Calculated properties

MS0 run on tetragonal ScRuCoP2(100) surface (I-4m2), slab thickness = 3.8 Å (remark: doubtful) finished: DOS near E_F (about ±0.2 eV) = 0.388 states/eV per atom
hybrid DFT (HSE06) run on monoclinic Pd4Au3Sn2(010) surface (C2/m), slab thickness = 4.1 Å (remark: doubtful) finished: DOS near E_F (about ±0.2 eV) = 0.356 states/eV per atom
DFT-PBEsol run on orthorhombic CaCrO3(001) surface (Pnma), slab thickness = 7.8 Å (remark: not the ground state) finished: DOS near E_F (about ±0.2 eV) = 0.577 states/eV per atom, spin polarization near the Fermi level = 99.95 %, largest local spin magnetic moment μ_spin = 1.999 μB
r2SCAN+SOC run on MgScPtAu (F-43m) finished: DOS near E_F (about ±0.2 eV) = 0.445 states/eV per atom, average Fermi velocity = 7.780 10⁵ m/s
DFT (LDA) run on monoclinic Sr2GaSbP (P2_1/m) finished: DOS near E_F (about ±0.2 eV) = 0.404 states/eV per atom
DFT-PBEsol run on LaZnAs2, (100) slab, approximately 8 Å thick, indexed in the ordered unit cell, with Ag on the outermost Zn sites finished: DOS near E_F (about ±0.2 eV) = 0.507 states/eV per atom
r2SCAN+SOC run on tetragonal SrPd2InSi(100) surface (P4/nmm), slab thickness = 8.7 Å finished: DOS near E_F (about ±0.2 eV) = 0.644 states/eV per atom
r2SCAN+D3(BJ) run on YNbSi (P4/nmm) finished: DOS near E_F (about ±0.2 eV) = 0.975 states/eV per atom
SOGGA run on tetragonal Nb4RhPt3 (P4/mmm) finished: DOS near E_F (about ±0.2 eV) = 0.713 states/eV per atom
DFT-PBEsol run on tetragonal Sr2AgZn(110) surface (P4/mmm), slab thickness = 8.2 Å (remark: doubtful) finished: DOS near E_F (about ±0.2 eV) = 0.789 states/eV per atom
WC run on monoclinic Co3Ag2Al(100) surface (C2/m), slab thickness = 16.2 Å (remark: doubtful: the cells may differ in a second way, such as a distortion that only some of them made, so their differences needn't come from the stated change) finished: DOS near E_F (about ±0.2 eV) = 0.920 states/eV per atom, spin polarization near the Fermi level = -62.47 %
DFT (LDA) run on monoclinic Hf2TaS4Se2 (C2/m), two-dimensional (2D) nanosheet, number of layers: 1 finished: DOS near E_F (about ±0.2 eV) = 0.349 states/eV per atom
r2SCAN+D3(BJ) run on tetragonal LaPt3Sb(100) surface (I4mm), slab thickness = 12.5 Å finished: DOS near E_F (about ±0.2 eV) = 0.502 states/eV per atom
hybrid DFT (HSE06) run on tetragonal Pt5Au4(100) surface (I4/mmm), slab thickness = 8.5 Å finished: DOS near E_F (about ±0.2 eV) = 0.661 states/eV per atom
DFT (r2SCAN) run on hexagonal La3Rh2NiSn3(10-10) surface (P-62m), slab thickness = 12.9 Å finished: DOS near E_F (about ±0.2 eV) = 0.507 states/eV per atom
HISS run on tetragonal NbNi2Al (P4/mmm) finished: DOS near E_F (about ±0.2 eV) = 0.448 states/eV per atom, average Fermi velocity = 6.133 10⁵ m/s
DFT-PBEsol run on rhombohedral Co4Cu(0001) surface (R-3m), slab thickness = 10.1 Å finished: DOS near E_F (about ±0.2 eV) = 0.576 states/eV per atom, spin polarization near the Fermi level = -42.92 %, largest local spin magnetic moment μ_spin = 1.754 μB
HSE03+SOC run on tetragonal BaScAu(100) surface (P4/nmm), slab thickness = 12.0 Å finished: DOS near E_F (about ±0.2 eV) = 0.956 states/eV per atom
AM05 run on rhombohedral RhPt4(0001) surface (R-3m), slab thickness = 11.2 Å finished: DOS near E_F (about ±0.2 eV) = 1.917 states/eV per atom
BEEF-vdW run on SrCo2Ga2, (100) film, about 10 Å thick, with Sn for the outermost Ga finished: DOS near E_F (about ±0.2 eV) = 0.782 states/eV per atom, spin polarization near the Fermi level = -25.23 %, largest local spin magnetic moment μ_spin = 1.106 μB
r2SCAN+SOC run on cubic Au2Al(110) surface (Fm-3m), slab thickness = 17.0 Å finished: DOS near E_F (about ±0.2 eV) = 0.359 states/eV per atom
DFT (r2SCAN) run on tetragonal TiNi4Al5(110) surface (P4/mmm), slab thickness = 6.0 Å finished: DOS near E_F (about ±0.2 eV) = 0.634 states/eV per atom
DFT (r2SCAN) run on orthorhombic V5Ru6Zn(010) surface (Cmmm), slab thickness = 18.9 Å finished: DOS near E_F (about ±0.2 eV) = 0.871 states/eV per atom
MS-PBEl run on Hf2Al (I4/mcm) finished: DOS near E_F (about ±0.2 eV) = 1.027 states/eV per atom